Computed values

gas-phase reaction MoOF4 + Si(NH2)4 → MoO(NH2)F3 + SiF(NH2)3, second reactant: a molecular model of an amino group; surface modeled: silicon nitride
functional: ωB97X-D3(BJ)
ΔS_rxn at 298 K and 1 bar: 37.6 J/(mol K)
zero-point vibrational energy contribution to the heat of reaction: -3.8 kJ/mol

gas-phase ligand exchange Ru(acac)2(CO)2 + Si2H6 → RuH(acac)(CO)2 + CH3C(O)CHC(CH3)OSiH2SiH3, acac: acetylacetonate
functional: ωB97X-D3(BJ)
ΔS_rxn at 298 K and 1 bar: 41.8 J/(mol K)
zero-point vibrational energy contribution to the heat of reaction: 2.9 kJ/mol

gas-phase addition reaction of MoOCl3 with BH3 giving MoH(BH2O)Cl3
functional: ωB97X-D3(BJ) (ωB97X-V for some structures)
ΔS_rxn at 298 K and 1 bar: -165.0 J/(mol K)
zero-point vibrational energy contribution to the heat of reaction: 15.1 kJ/mol

gas-phase reaction Al(CH3CH(CH3)O)(CH3)2 + Si(OH)3(Si(OH)3) → Al(Si(OH)3)(CH3)2 + Si(OH)3(OCH(CH3)2), second reactant: a molecular model of an oxygen vacancy, which is an Si-Si bond; surface modeled: silica
functional: ωB97X-D3(BJ)
remark: the pair has a much lower bound form, so the molecule may stay on the site instead
ΔS_rxn at 298 K and 1 bar: 14.0 J/(mol K)
zero-point vibrational energy contribution to the heat of reaction: -0.7 kJ/mol